Simulation summary

| compound | space group | case | theory | remark | result |
|---|---|---|---|---|---|
| Hg<sub>2</sub>SSe(11-20) slab | P3m1 | 4.3 Å film | PBE+D3(BJ) | - | calculated lowest direct bandgap 1.517 eV |
| alpha-disodium disulfide | - | Br at the S position (Br<sub>S</sub>) (site 2 of 2), 5.56% Br | PBE | - | lattice parameter along the a axis 7.598 Å; cell length c 5.600 Å; mean shortest interatomic distance from the doping site 2.923 Å; ΔV/V (per-atom volumes) 2.046 % |
| Ga<sub>6</sub>P<sub>5</sub>As | Cm | neutral Ga vacancy defect (Vac<sub>Ga</sub>) (site 3 of 6), 36-atom cell, from the pure elements | r²SCAN | doubtful: it includes the strain energy of another functional's geometry | formation energy 3.23 eV |
| hexagonal nickel monotelluride(11-20) slab | - | 6.0 Å film | PBE | doubtful: it includes the strain energy of another functional's geometry | specific surface energy 0.46 J m⁻² |